DFT results

Calculations on a gain peak (mostly the antisymmetric C-H stretch of CH3 bonded to O; the higher in wavenumber of 2 such) in the infrared difference spectrum (after less before, reacting groups only, field normal to the surface, 20 cm-1 line width) of the step N-H* + Hf(MeCp)2Me(OMe) → N-Hf(MeCp)2(OMe)* + CH4 on β-Si3N4(0001) with surface densities of 6.0 nm⁻² for NH2 and 6.0 nm⁻² for NH (cell area 1.5 nm²) with r2SCAN+rVV10 (remark: not checked against measurements; the product may have lower forms) yield a height-matched single-line IR intensity gained per simulation cell of 25 km/mol. Calculations on a gain peak (mostly the O-H stretch of OH bonded to Hf and Si) in the infrared difference spectrum (after less before, reacting groups only, field normal to the surface, 20 cm-1 line width) of the step O-H* + Hf(OMe)4 → O-Hf(OMe)3* + MeOH on α-cristobalite SiO2(101) slab bearing 4.9 single silanols (≡Si-OH) per square nanometer of surface (cell area 1.6 nm²) with r2SCAN+rVV10 (remark: not checked against measurements; the product may have lower forms) yield a height-matched single-line IR intensity gained per simulation cell of 10 km/mol.